Task: estimate the DFT-r2SCAN result for S on O's site in InGaZnO4 (P2/m) (with its cations ordered, on the O site with 3 In + 1 Zn neighbours at a mean 2.12 Å, net spin 0 μB at charge +4 and 1 μB at charge +3) (remark: it has rearranged away from the named sites; one charge is never the lowest (negative U); an unsure charge correction; one vibration describes it poorly; such barriers missed their lab check, and real ones can be far lower).
Answer: hole capture barrier Eb (classical, CCD, initial charge state q = +3) 0.38 eV

Q: What does PBEsol on HSE06 geometries give for the (B_Si–F_i) defect complex in α-quartz O2Si (P3_221) (q = -1, S = 1/2, approximately C1 symmetry)?
A: The total net spin on boron atoms is 0.00 electrons, the total net spin on fluorine atoms is 0.01 electrons, the total net spin on oxygen atoms is 1.00 electrons and the total net spin on silicon atoms is -0.01 electrons.

Task: estimate the HSE06 + one-dimensional multiphonon theory result for the (Au_Si–Te_Si) defect complex in diamond cubic Si (Fd-3m) (total magnetic moment 1 μB for q = 0 and 0 μB for q = -1) (remark: the carrier changes its orbital on the way; such values missed their lab check badly, and real capture can be far faster).
Answer: direct MPE electron capture cross section at 300 K (initial charge 0) 1.4e-15 cm², direct MPE electron capture cross section at 150 K (initial charge 0) 1.6e-15 cm², direct MPE electron capture cross section at 450 K (initial charge 0) 1.2e-15 cm², direct multiphonon electron capture coefficient at 300 K for the defect in charge state 0 3e-08 cm³/s and local Arrhenius activation energy of the electron-capture cross-section σn at about 300 K, trap charge 0 before capture -0.01 eV